r2SCAN+rVV10 run on methyl-terminated amorphous SiO2 with residual OH (2.8 Si-CH3 and 1.4 OH per nm²), a model of SiOCH, reaction O-H* + Ru(tmm)(CO)3 → O-Ru(CO)3(tmm·H)* (Ru(tmm)(CO)3 = tricarbonyl(trimethylenemethane)ruthenium) at a full inhibitor layer of 1,3-diisopropylimidazol-2-ylidene (bound by IiPr + H* → C9H17N2*; 0.7 per nm²), 1.45 nm² cell (remark: one patch of a glass that a learned potential made; the slab may have a lower form) finished: d(H–C) of the reacting pair at the TS = 1.51 angstrom, d(Ru–O) of the reacting pair at the TS = 2.35 angstrom, d(O–H) of the reacting pair at the TS = 1.16 angstrom, d(Ru–C) of the reacting pair at the TS = 3.27 angstrom
r2SCAN+rVV10 run on amorphous Si3N4 with 4.3 NH2 and 4.3 NH per nm², reaction N-H* + MoCp2H2 → N-MoH2(C5H5)* + CpH (MoCp2H2 = bis(cyclopentadienyl)dihydridomolybdenum) at a full inhibitor layer of acetic acid (bound by AcOH + NH2* → C2H3O2* + NH3; 4.3 per nm²), less one molecule per cell,, 1.16 nm² cell (remark: one patch of a glass that a learned potential made; the slab has a lower form) finished: d(H–C) of the reacting pair at the TS = 1.33 angstrom, d(Mo–N) of the reacting pair at the TS = 2.33 angstrom, d(N–H) of the reacting pair at the TS = 1.36 angstrom, shortest of the 5 reacting Mo–C distances at the transition state = 2.22 angstrom, largest of 5 reacting Mo–C interatomic distances at the saddle point = 3.11 angstrom
r2SCAN+rVV10 run on OH-terminated disordered RuO2 layer on Ru(0001) at 3.8 OH/nm², modelling native ruthenium oxide, reaction [C6H5N]H* + Ru(EtCp)2 → [C6H5N]Ru(EtCp)* + EtCpH (Ru(EtCp)2 = bis(ethylcyclopentadienyl)ruthenium) at a full inhibitor layer of aniline (bound by aniline + OH* → C6H6N* + H2O; 3.8 per nm²), less one molecule per cell,, 1.57 nm² cell (remark: one patch of a glass that a learned potential made) finished: d(H–C) of the reacting pair at the TS = 1.39 angstrom, d(Ru–N) of the reacting pair at the TS = 2.16 angstrom, d(N–H) of the reacting pair at the TS = 1.50 angstrom, shortest of the 5 reacting Ru–C distances at the transition state = 2.28 angstrom, largest of 5 reacting Ru–C interatomic distances at the saddle point = 3.65 angstrom
r2SCAN+rVV10 run on OH-terminated amorphous HfO2 (6.7 OH nm⁻²), reaction O-H* + LaCp3 → O-La(C5H5)2* + CpH (LaCp3 = tris(cyclopentadienyl)lanthanum) at a full inhibitor layer of butanethiol (bound by BuSH + OH* → C4H9S* + H2O; 3.3 per nm²), less one molecule per cell,, 1.19 nm² cell (remark: one patch of a glass that a learned potential made) finished: d(H–C) of the reacting pair at the TS = 1.29 angstrom, d(La–O) of the reacting pair at the TS = 2.41 angstrom, d(O–H) of the reacting pair at the TS = 1.40 angstrom, shortest of the 5 reacting La–C distances at the transition state = 2.95 angstrom, largest of 5 reacting La–C interatomic distances at the saddle point = 3.01 angstrom